compound, symmetry, system, theory, remark, result
La2NP, R-3m, -3% biaxial strain in the (0001) plane, DFT (PBE), doubtful, density of states N(E) averaged over approximately E_F ± 0.2 eV 0.181 states/eV per atom
Bi2GaTl, P4/mmm, -1% biaxial strain in the (001) plane, DFT (PBEsol), doubtful, density of states N(E) averaged over approximately E_F ± 0.2 eV 0.457 states/eV per atom; mean Fermi speed 6.364 10⁵ m/s; ΔE vs. the undeformed cell 1.048 meV per atom